Computed values

Compound  Symmetry  System  Functional  Surface broken bond density Db [per nm²]  P-wave modulus perpendicular to the plane [GPa]
SiC  P63mc  cleavage on the (0001) plane, wurtzite structure, cut between atomic planes 1.90 Å apart, with Si outermost on one side and C on the other  DFT (r2SCAN)  12.2  578